Calculations on tricarbonyl(trimethylenemethane)ruthenium adsorbed on a full inhibitor layer of aniline (bound by aniline → C6H6N* + H*; 1.4 per nm²), less one molecule per cell, on dried amorphous SiO2, with strained, exposed Si and 1.4 free OH per nm² (1.45 nm² cell) with rev-vdW-DF2//r²SCAN+rVV10 (remark: not checked against measurements; one patch of a glass that a learned potential made; the slab has a lower form) yield a non-dissociative adsorption energy (negative if bound) of -0.57 eV. Calculations on bis(cyclopentadienyl)dimethylhafnium adsorbed on bare TiN(100) (1.16 nm² cell) with r²SCAN+rVV10 (remark: not checked against measurements) yield a non-dissociative adsorption energy (negative if bound) of -1.00 eV. Calculations on RuO4 adsorbed on a full inhibitor layer of trimethylamine (bound by NMe3 → C3H8N* + ½ H2; 3.2 per nm²), less one molecule per cell, on bare Ru(0001) (1.57 nm² cell) with rev-vdW-DF2//r²SCAN+rVV10 (remark: not checked against measurements) yield a non-dissociative adsorption energy (negative if bound) of -4.14 eV. With rev-vdW-DF2//r²SCAN+rVV10, we obtain for SiH4 adsorbed on a-Si₃N₄ with 4.3 NH₂/nm² and 4.3 NH/nm² (1.16 nm² surface unit cell) (remark: not checked against measurements; one patch of a glass that a learned potential made; the slab has a lower form) a non-dissociative adsorption energy (negative if bound) of -0.35 eV. Calculations on MoCl5 adsorbed on a full inhibitor layer of diethyl sulfide (bound by Et2S → C2H5S* + C2H5*; 2.7 per nm²) on bare (110) face of tungsten (1.48 nm² surface unit cell) with optB88-vdW//r²SCAN+rVV10 (remark: not checked against measurements; the inhibitors move aside, over an unknown barrier) yield a non-dissociative adsorption energy (negative if bound) of -3.55 eV. Calculations on aniline adsorbed on a-Al₂O₃ surface covered with fluorine at 7.2 atoms/nm² (1.11 nm² surface unit cell) with rev-vdW-DF2//r²SCAN+rVV10 (remark: not checked against measurements; includes a rearrangement of the surface; one patch of a glass that a learned potential made; the slab has a lower form) yield a non-dissociative adsorption energy (negative if bound) of -1.87 eV. With r²SCAN+rVV10, we obtain for MoO2Cl2 adsorbed on a full inhibitor layer of 3-hexyne (bound by hexyne + H* → C6H11*; 2.5 per nm²) on amorphous HfO₂ with 6.7×10¹⁴ OH/cm² (1.19 nm² surface unit cell) (remark: not checked against measurements; one patch of a glass that a learned potential made) a non-dissociative adsorption energy (negative if bound) of -0.44 eV. With rev-vdW-DF2//r²SCAN+rVV10, we obtain for H2 adsorbed on Cu2O(100) with 5.6 bridging OH per nm² (a model of copper's native oxide), carrying the product of Ru(EtCp)2 → C14H17Ru* + H* (by C-H scission, and then H2O leaves to the gas, taking the surface's OH with it) (1.43 nm² surface unit cell) (remark: not checked against measurements; the precursor's own reaction is doubtful; the reference surface relaxed to a lower form) a non-dissociative adsorption energy (negative if bound) of -0.10 eV. Calculations on dichlorobis(cyclopentadienyl)hafnium adsorbed on hydroxylated m-ZrO₂(1̄11) with 4.5 × 10¹⁴ bridging OH/cm² (1.33 nm² surface unit cell) with rev-vdW-DF2//r²SCAN+rVV10 (remark: not checked against measurements; includes a rearrangement of the surface) yield a non-dissociative adsorption energy (negative if bound) of -1.35 eV. With r²SCAN+rVV10, we obtain for bis(ethylcyclopentadienyl)ruthenium adsorbed on a full inhibitor layer of methanesulfonic acid (bound by MeSO3H → CH3SO3* + ½ H2; 5.4 per nm²), less one molecule per cell, on bare Cu(111) (1.48 nm² cell) (remark: not checked against measurements; the reference layer relaxed to a lower form) a non-dissociative adsorption energy (negative if bound) of -0.84 eV. Calculations on MoOCl4 adsorbed on a full inhibitor layer of ethanol (bound by EtOH → C2H5O* + ½ H2; 5.9 per nm²), less one molecule per cell, on bare (110) face of molybdenum (1.54 nm² surface unit cell) with rev-vdW-DF2//r²SCAN+rVV10 (remark: not checked against measurements; the adsorbed precursor is ionized, so this holds only at about one per cell; the reference layer relaxed to a lower form) yield a non-dissociative adsorption energy (negative if bound) of -2.43 eV.